Calculated properties

| Formula | Symmetry | System | Method | Computed E_gap [eV] |
|---|---|---|---|---|
| La2YScO6 | P1 | - | DD-RSH-CAM | 7.0 |
| AlB4N5 | R3m | - | HSE06 | 4.2 |
| Ga2S2Te | I41md | -3% uniaxial strain along [100] | GLLB-SC | 3.3 |
| V4ZnInN2 | P-6m2 | - | HSE06 | 0.0 |